DFT results

## silver nitrite [Imm2, no. 44], two-dimensional structure, 3-layer slab
LDA results
ionization energy: 6.65 eV

## manganese arsenide [Pnma, no. 62]
PBE results
remark: doubtful: it includes the strain energy of another functional's geometry
formation energy: -0.17 eV/atom
measured: MnAs (P63/mmc): formation enthalpy = -14 kcal/mol (298 K)

## rock-salt GaN [Fm-3m], (001) surface, 12.7 Å film
PBEsol+D3 results
remark: doubtful: it includes the strain energy of another functional's geometry
surface energy: 1.38 J/m2

## HfZr2O6 [C2]
PBEsol results
lattice constant a: 10.67 Å
lattice constant b: 6.191 Å
lattice constant c: 6.780 Å
density: 3.389 g/cm³
mean distance to the nearest neighbour: 1.946 Å
β of the conventional cell: 90.00 °

## B2 ScAg [Pm-3m, no. 221]
PBEsol results
remark: doubtful: the average over energy may be far from the value at the Fermi level itself, and can even change the other way
density of states within about 0.4 eV of the Fermi level: 0.985 states/eV per atom

## NbW2 [P-3m1, no. 164]
LDA results
volume: 16.0 Å³/atom

## TeSe8 [P1, no. 1]
SevenNet-l3i5+D3(BJ) (machine-learned potential) results
remark: doubtful: it relaxed to a cell whose proportions differ from the given one's by over 8%
volume: 26.0 Å³/atom

## MgZn3Sn2Si2N8 [C2]
vdW-DF2 results
remark: doubtful: it includes the strain energy of another functional's geometry
formation energy: -0.62 eV/atom

## vacancy-ordered double perovskite cesium hexachlorotungstate(IV), (1 1 0) slab, film thickness 3.6 Å
PBEsol results
density of states within about 0.2 eV of the Fermi level: 1.737 states/eV per atom

## Sr4TeS3 [Pm-3m, no. 221]
PBEsol results
longitudinal speed of sound in a polycrystal: 4.607 km/s
transverse speed of sound in a polycrystal: 2.711 km/s
elastic Debye temperature: 290.5 K

## (0 0 1)-oriented ZrTi2N3 surface [Immm, no. 71], film thickness 18.4 Å
PBEsol results
surface energy: 3.08 J/m2

## (0 1 0)-oriented TiMo surface [Cmmm, no. 65], film thickness 4.6 Å
r²SCAN results
work function: 4.68 eV

## Sb2STe2, Zn substituting for Sb (5-fold site) in a sheet, 1 in 12
PBE results
substitution energy: 0.30 eV

## fcc iridium [Fm-3m, no. 225], neutral interstitial nitrogen atom (N_{i}), 27-atom supercell, referenced to the pure elements
vdW-DF results
remark: doubtful: it includes the strain energy of another functional's geometry
formation energy: 4.60 eV

## (11-20)-oriented InGa2AsSb2 surface [P3m1, no. 156], film thickness 8.6 Å
PBE+D3(BJ) results
electron affinity: 3.90 eV

## (0 0 1)-oriented HfTa2C3 surface [I4/mmm, no. 139], film thickness 20.2 Å
PBEsol results
surface energy: 1.88 J/m2

## MgTaNbO6 [P42nm, no. 102]
PBE results
formation energy: -2.81 eV/atom

## BAlP2 [R3m], (11-20) surface, 8.8 Å film
MACE-MPA-0 (machine-learned potential) results
surface energy: 0.39 J/m2

## BN [Fmm2], sheet, 5 layers
rev-vdW-DF2 results
ionization energy: 6.04 eV

## Zn4TeSe2S [P-42m, no. 111]
SevenNet-l3i5 (machine-learned potential) results
shear modulus (Hill average): 20.30 GPa
Young's modulus (Hill average): 54.37 GPa
highest zone-centre vibration of the computed cell: 259.3 cm⁻¹
energy of mixing from Zn4Se3S and Zn4Te3S in the P-43m structure: 11.63 meV/atom
Poisson's ratio (Hill average): 0.339
longitudinal speed of sound in a polycrystal: 4.093 km/s

## (0 1 0)-oriented TaNbAsP surface [Imm2, no. 44], film thickness 10.2 Å
optB88-vdW results
remark: doubtful: it includes the strain energy of another functional's geometry
surface energy: 2.66 J/m2

## Sn2SiC [R3m], (11-20) surface, 3.8 Å film
PET-OMat-S (machine-learned potential) results
surface energy: 0.46 J/m2

## (1 1 0)-oriented CoNiAl2 surface [P4/mmm, no. 123], film thickness 6.1 Å
LDA results
work function: 4.91 eV

## MnCdV2O7 [C2, no. 5]
LDA results
remark: not the ground state
volume: 12.3 Å³/atom